compound & system & theory & remark & energy change on dissociation at 0 K [eV] \\
\hline
F⁺ elimination from SnF$_2$Cl⁺ in vacuum to yield SnFCl & - & ωB97M-V//ωB97X-D3(BJ) & not checked against measurements & 10.65 \\
the gas-phase dissociation HfCl2(NEt2)⁻ → HfCl2 + NEt2⁻ & - & ωB97M-V//ωB97X-D3(BJ) & not checked against measurements & 4.10 \\
gas-phase dissociation SiF(OMe)3⁺ → SiF(OMe)2 + OCH3⁺ (rearranged) & - & ωB97M-V//ωB97X-D3(BJ) & not checked against measurements & 2.51 \\
the gas-phase dissociation GeHEt2⁺ → GeHEt + C2H5⁺ & - & ωB97M-V//ωB97X-D3(BJ) & not checked against measurements & 3.39 \\
the gas-phase dissociation AlMe2(CH2Ph)⁻ → AlMe(CH2Ph)⁻ + CH3 & - & ωB97M-V//ωB97X-D3(BJ) & not checked against measurements & 2.48 \\
O atom loss from gas-phase YOCl⁻ to give YCl⁻ & - & ωB97M-V//ωB97X-D3(BJ) & not checked against measurements & 7.26 \\
gas-phase dissociation ZnMeBr⁺ → ZnBr⁺ + CH3 & - & ωB97M-V//ωB97X-D3(BJ) & not checked against measurements & 1.67 \\
breakup of the free negative ion MoH(CO)5⁻ into Mo(CO)5⁻ and H fragments & - & ωB97M-V//ωB97X-D3(BJ) & not checked against measurements; far from the other functionals & 2.86 \\
the gas-phase dissociation 2-C5F8⁺ → C2F5⁺ + CF3CC & parent molecule: octafluoro-2-pentyne & ωB97M-V//ωB97X-D3(BJ) & not checked against measurements & 2.84 \\
gas-phase dissociation GaMe2Et⁻ → GaMeEt⁻ + CH3 & - & ωB97M-V//ωB97X-D3(BJ) & not checked against measurements; the ion is at best metastable & 2.03 \\
gas-phase dissociation MoO2Cl2(NHMe2)⁻ → MoO2Cl(NHMe2)⁻ + Cl & - & ωB97M-V//ωB97X-D3(BJ) & not checked against measurements; far from the other functionals & 4.22 \\
gas-phase dissociation CF3CF=CHF⁻ → CF3CFCF + H⁻ & parent molecule: (Z)-1,2,3,3,3-pentafluoropropene & ωB97M-V//ωB97X-D3(BJ) & not checked against measurements; the ion is twisted about the double bond; the ion is at best metastable & 4.18 \\
gas-phase fragmentation of the MoCl(OH)⁻ anion to Cl⁻ and neutral Mo(OH) & - & ωB97M-V//ωB97X-D3(BJ) & not checked against measurements & 2.11 \\
gas-phase dissociation CF3C≡CF⁺ → CF3 + C2F⁺ & parent molecule: tetrafluoropropyne & ωB97M-V//ωB97X-D3(BJ) & not checked against measurements & 4.91 \\
CuCl⁻ + PF$_3$ dissociation channel of gas-phase CuCl(PF$_3$)⁻ & - & ωB97M-V//ωB97X-D3(BJ) & not checked against measurements & 1.13 \\
F atom loss from gas-phase SeHF⁻ to give SeH⁻ & - & ωB97M-V//ωB97X-D3(BJ) & not checked against measurements & 2.31 \\